Formula, Case, Method, Remark, Result
Mo(PF3)5 on N/Mo(110) at an N precoverage of 4.6 atoms/nm², simulation cell of 1.75 nm² in the surface plane, r²SCAN+rVV10//rev-vdW-DF2, "the same calculation in rev-vdW-DF2 missed its lab check on clean surfaces; the layer rearranges into a higher form than its reference, and a lower one may exist; an adsorbed state may be short-lived; the search may have missed a lower arrangement of the layer", "ΔEf [Mo(s), HF(g), PH3(g), H2(g) reference] -12.90 eV"
cyclo[C(CH2CH2)CHCHCHCHCH] adsorbed on Ru(10-15), -, r²SCAN+rVV10//rev-vdW-DF2, the same calculation in rev-vdW-DF2 missed its lab check, ΔEf [CH4(g)/H2(g) reference] 5.77 eV
low-density amorphous InGaZnO4 (5.24 g/cm³) containing one interstitial O2 molecule, "at the edge of a void, where it stays an S = 1 O2 molecule at net charge 0, neither O attached to a metal, electron chemical potential at the CBM, O2 gas reservoir", HSE, "a learned potential made the glass; not checked against measurements, and a related check on crystals missed; without dispersion; one site in one model; includes a lasting rearrangement of the glass", E^f (q = -1) -0.32 eV; E^f (q = -2) -0.34 eV